Calculated properties

- YLu3Zn4P4O4 (Pm): r2SCAN formation energy from the elements -2.06 eV/atom
- ordered Mg₀.₅Cd₀.₅S₀.₅Se₀.₅ (P4/mmm): PBEsol formation energy from the elements -0.91 eV/atom
- MgGeF₄ (P1): LDA (remark: doubtful: it includes the strain energy of another functional's geometry) formation energy from the elements -2.86 eV/atom
- Ti₄CuZn (P4/mmm): LDA (remark: doubtful: it includes the strain energy of another functional's geometry) formation energy from the elements -0.14 eV/atom
- CaSn2Br6 (C2/m), sheet, 1 layer: r2SCAN+rVV10 formation energy from the elements -1.44 eV/atom
- TaRhCu₂Ni₂ (Imm2): MACE-MPA-0 (machine-learned potential) formation energy from the elements -0.20 eV/atom
- Co₄Ni (I4/m): rev-vdW-DF2 (remark: doubtful: it includes the strain energy of another functional's geometry) formation energy from the elements 0.01 eV/atom
- SnCoGe (F-43m): r2SCAN+rVV10 formation energy from the elements 0.03 eV/atom
- Zn₂HfSiO₆ (R3): RPA@r2SCAN formation energy from the elements -2.63 eV/atom
- GdFe₂B₂ (I4/mmm): r2SCAN formation energy from the elements -0.28 eV/atom
- Pd2Al (I4/mmm): HSE06 (remark: doubtful: it includes the strain energy of another functional's geometry) formation energy from the elements -0.97 eV/atom
- FePtNi₂ (I4̄m2): r2SCAN+rVV10 formation energy from the elements -0.21 eV/atom
- Ra₂YMoO₆ (Fm3̄m): HSE06 (remark: doubtful: it includes the strain energy of another functional's geometry) formation energy from the elements -2.75 eV/atom
- TiPtNiZn (I4̄m2): r2SCAN formation energy from the elements -0.68 eV/atom
- NaCl-type PuSb: r2SCAN formation energy from the elements -1.05 eV/atom; vs expt.: formation enthalpy = -150 kJ/mol, or -0.77732 eV/atom (298 K)
- SrPd₂In (R3̄m): HSE06 (remark: doubtful: it includes the strain energy of another functional's geometry) formation energy from the elements -0.79 eV/atom
- Sr₂SnO₂S₂ (C2/m): PBEsol+D3(BJ) (remark: doubtful: it includes the strain energy of another functional's geometry) formation energy from the elements -2.13 eV/atom
- BaSrGe₃ (Cmcm): PBEsol formation energy from the elements -0.59 eV/atom
- Cs4NiO4 (C2/m): PBEsol formation energy from the elements -1.11 eV/atom
- CdHg₅S₂Se₄ (P1): r2SCAN (remark: doubtful) formation energy from the elements -0.31 eV/atom
- ScPdAuZn (F4̄3m): PBEsol formation energy from the elements -0.70 eV/atom
- Pt₂SnSb₃ (Pm): r2SCAN+rVV10+SOC formation energy from the elements -0.50 eV/atom
- Ti₂CrCN₂ (I4mm): r2SCAN (remark: not the ground state) formation energy from the elements -1.29 eV/atom
- Lu₅ScSe₄S₄ (P1): PBEsol formation energy from the elements -1.92 eV/atom
- ordered Bi₂S₀.₅Se₀.₅Te₂ (Cm): r2SCAN (remark: doubtful: it includes the strain energy of another functional's geometry) formation energy from the elements -0.29 eV/atom
- Cr₁₂PdRh₃ (Fm3̄): PBEsol formation energy from the elements 0.09 eV/atom
- ordered PbS₀.₂₅Se₀.₇₅ (C2/m): SCAN (remark: doubtful: it includes the strain energy of another functional's geometry) formation energy from the elements -0.61 eV/atom
- Sc₄Rh₂CuZn (R3̄m): PBEsol formation energy from the elements -0.64 eV/atom
- RuRhNiAl₃ (P4mm): HSE06 formation energy from the elements -1.02 eV/atom
- palmierite-type Ba₃Nb₂O₈ (R3̄m): LDA (remark: doubtful: it includes the strain energy of another functional's geometry) formation energy from the elements -3.19 eV/atom
- ordered Cd₀.₅Zn₀.₅S₀.₇₅Se₀.₂₅ (Cm): SOGGA11 formation energy from the elements -0.58 eV/atom
- ordered ZrPtSn₀.₂₅Ge₀.₂₅Si₀.₅ (Pm): MACE-MPA-0 (machine-learned potential) formation energy from the elements -0.99 eV/atom